Computed values

| formula | system | method | remark | initial-state Zn 1s core-level shift (CLS) from the mean Zn binding energy in the defect-free film [eV] | initial-state contribution to the Zn 1s binding energy shift, referenced to the same atom with no defect present [eV] |
|---|---|---|---|---|---|
| low-density amorphous structure of InGaZnO4 at 5.53 grams per cubic centimetre | Zn atom (bonded to 4 O; 3.95 Å from the defect) at an O vacancy holding one H (charge +1; as H on metal; the missing O was bonded to 3 In and 1 Ga; nearest metals Ga at 1.9 Å, In at 2.3 Å, In at 2.4 Å, In at 2.5 Å and In at 3.0 Å) | r2SCAN | not checked against measurements; a learned potential made the glass; without the cell's charged background, about 0.2 eV higher per unit of positive charge; with the core hole its sign may differ | -0.07 | 0.09 |
| amorphous oxide with a metal composition of In:Ga:Zn = 3:1:1 | Zn atom (bonded to 4 O; 1.84 Å from the defect) at an O vacancy (charge 0; the missing O was bonded to 2 In and 1 Zn; nearest metals In at 1.7 Å, Zn at 1.8 Å, In at 1.9 Å, In at 3.3 Å and Zn at 3.3 Å) | r2SCAN | not checked against measurements; a learned potential made the glass; it may ionize in a larger cell; includes a lasting rearrangement of the glass; with the core hole its sign may differ | 0.34 | 0.17 |
| amorphous oxide with a metal composition of In:Ga:Zn = 1:3:6 | Zn atom (bonded to 3 O; to 4 O without the defect; 1.60 Å from the defect) at an O vacancy (charge 0; the missing O was bonded to 4 Zn; nearest metals Zn at 1.6 Å, Zn at 1.7 Å, Zn at 1.8 Å, Zn at 1.9 Å and Zn at 2.7 Å) | r2SCAN | not checked against measurements; a learned potential made the glass; with the core hole its sign may differ | 0.84 | 1.04 |
| amorphous In-Ga-Zn oxide (In:Ga:Zn = 1:3:2) | Zn atom (bonded to 5 O; 3.66 Å from the defect) at an O vacancy (charge 0; the missing O was bonded to 3 Ga; nearest metals Ga at 1.4 Å, Ga at 1.6 Å, Ga at 3.3 Å, Zn at 3.3 Å and Zn at 3.3 Å) | r2SCAN | not checked against measurements; a learned potential made the glass; with the core hole its sign may differ | 0.21 | 0.36 |
| amorphous oxide with a metal composition of In:Ga:Zn = 1:1:2 | Zn atom (neighbours O at 1.93, 1.94, 1.97 and 2.07 Å; nearest metal Zn at 2.87 Å; 2.25 Å from the defect) at interstitial H (charge +1; as a hydroxyl; nearest metals Zn at 2.2 Å, Zn at 2.5 Å, Zn at 2.5 Å, In at 2.7 Å and Zn at 3.1 Å) | r2SCAN | not checked against measurements; a learned potential made the glass; without the cell's charged background, about 0.2 eV higher per unit of positive charge; with the core hole its sign may differ | -0.13 | 0.41 |
| amorphous In-Zn mixed oxide with a molar In-to-Zn ratio of 1:3 | Zn atom (bonded to 4 O; to 5 O without the defect; 2.75 Å from the defect) at an O vacancy holding one H (charge -1; as H on metal; the missing O was bonded to 1 In and 3 Zn; nearest metals In at 1.4 Å, Zn at 1.8 Å, Zn at 2.1 Å, Zn at 2.7 Å and Zn at 3.3 Å) | r2SCAN | not checked against measurements; a learned potential made the glass; it may ionize in a larger cell; metals trap two of the electrons, and in HSE06 such forms are almost never as stable as charge +1; without the cell's charged background, about 0.2 eV higher per unit of positive charge; with the core hole its sign may differ | 0.14 | 0.20 |
| amorphous oxide with a metal composition of In:Ga:Zn = 5:1:3 | Zn atom (bonded to 4 O; to 5 O without the defect; 2.51 Å from the defect) at an O vacancy (charge +2; the missing O was bonded to 2 In, 1 Ga and 1 Zn; nearest metals In at 2.3 Å, In at 2.3 Å, Zn at 2.5 Å, Ga at 2.9 Å and In at 3.3 Å) | r2SCAN | not checked against measurements; a learned potential made the glass; the structure isn't a minimum in HSE06; includes a lasting rearrangement of the glass; without the cell's charged background, about 0.2 eV higher per unit of positive charge; with the core hole its sign may differ | 0.42 | 0.39 |
| amorphous In-Ga-Zn oxide (In:Ga:Zn = 5:1:6) | Zn atom (bonded to 4 O; to 5 O without the defect; 2.61 Å from the defect) at an O vacancy (charge +2; the missing O was bonded to 2 In and 2 Zn; nearest metals In at 2.5 Å, Zn at 2.6 Å, Zn at 2.6 Å, Zn at 2.6 Å and In at 2.7 Å) | r2SCAN | not checked against measurements; a learned potential made the glass; without the cell's charged background, about 0.2 eV higher per unit of positive charge; with the core hole its sign may differ | 0.60 | 0.50 |